Computed values

According to DFT-r2SCAN, YIrSn3 (I4mm) has a tin 5p occupation number per atom of 2.7 and a tin 5p band centre (filled states only, Fermi level at zero) of -3.70 eV.
According to DFT-r2SCAN, monoclinic La₃Rh₂Au₄ (#12) has a lanthanum 5d occupation number per atom of 2.1, a lanthanum 5d band centre (filled states only, Fermi level at zero) of -2.74 eV, a lanthanum 4f occupation number per atom of 0.2, a lanthanum 4f band centre (filled states only, Fermi level at zero) of -2.15 eV, a rhodium 4d occupation number per atom of 8.4 and a rhodium 4d band centre (filled states only, Fermi level at zero) of -1.99 eV.
According to r2SCAN+U, trigonal LiTl₃Cr₂Cl₉ (#164) has a thallium 6s occupation number per atom of 2.0, a VBM-referenced center of mass of the occupied Tl 6s partial DOS of -4.32 eV, a thallium 6p occupation number per atom of 0.7, a chromium 3d occupation number per atom of 4.5, a VBM-referenced center of mass of the occupied Cr 3d partial DOS of -3.06 eV and a chlorine 3p occupation number per atom of 5.5.
According to r2SCAN+rVV10, monoclinic KCdZnCl₅ (#15) has a chlorine 3p occupation number per atom of 5.7 and a VBM-referenced center of mass of the occupied Cl 3p partial DOS of -1.28 eV.
According to r2SCAN+rVV10, Cs2PbBr2F2 (I4/mmm) has a cesium 5p occupation number per atom of 6.0, a VBM-referenced center of mass of the occupied Cs 5p partial DOS of -7.01 eV, a lead 6s occupation number per atom of 1.9, a VBM-referenced center of mass of the occupied Pb 6s partial DOS of -5.96 eV, a lead 6p occupation number per atom of 0.9 and a VBM-referenced center of mass of the occupied Pb 6p partial DOS of -3.34 eV.
At the r2SCAN+U level, tetragonal LiCaMoF₆ (#102) shows a molybdenum 4d occupation number per atom of 3.8, a VBM-referenced center of mass of the occupied Mo 4d partial DOS of -2.37 eV, a fluorine 2p occupation number per atom of 5.7 and a VBM-referenced center of mass of the occupied F 2p partial DOS of -4.19 eV.
At the DFT-r2SCAN level, monoclinic Ag₂Pd₃O₈ (#12) shows a silver 4d occupation number per atom of 9.5, a silver 4d band centre (filled states only, Fermi level at zero) of -2.68 eV, a palladium 4d occupation number per atom of 7.9, a palladium 4d band centre (filled states only, Fermi level at zero) of -4.13 eV, an oxygen 2p occupation number per atom of 4.8 and an oxygen 2p band centre (filled states only, Fermi level at zero) of -3.68 eV.
At the DFT-r2SCAN level, Sc6AuGa3 (P21/m) shows a gallium 4p occupation number per atom of 2.6 and a gallium 4p band centre (filled states only, Fermi level at zero) of -2.14 eV.
According to r2SCAN+rVV10, orthorhombic NaPaSe₂S (#63) has a protactinium 6d occupation number per atom of 2.8, a protactinium 5f occupation number per atom of 1.7, a VBM-referenced center of mass of the occupied Pa 5f partial DOS of -1.19 eV, a selenium 4p occupation number per atom of 4.4, a VBM-referenced center of mass of the occupied Se 4p partial DOS of -1.65 eV and a sulfur 3p occupation number per atom of 4.5.
According to DFT-r2SCAN, monoclinic SrInGa (#12) has a gallium 4p occupation number per atom of 2.5 and a gallium 4p band centre (filled states only, Fermi level at zero) of -2.66 eV.
According to DFT-r2SCAN, monoclinic Mn₅Ga₆ (#12) has a manganese 3d occupation number per atom of 5.7, a manganese 3d band centre (filled states only, Fermi level at zero) of -2.61 eV, a gallium 4s occupation number per atom of 1.2, a gallium 4s band centre (filled states only, Fermi level at zero) of -6.93 eV, a gallium 4p occupation number per atom of 2.4 and a gallium 4p band centre (filled states only, Fermi level at zero) of -3.64 eV.
At the r2SCAN+U level, triclinic V₂O₃F₃ (#1) shows a vanadium 3d occupation number per atom of 2.8, a VBM-referenced center of mass of the occupied V 3d partial DOS of -4.09 eV, an oxygen 2p occupation number per atom of 4.6, a VBM-referenced center of mass of the occupied O 2p partial DOS of -3.45 eV, a fluorine 2p occupation number per atom of 5.6 and a VBM-referenced center of mass of the occupied F 2p partial DOS of -4.77 eV.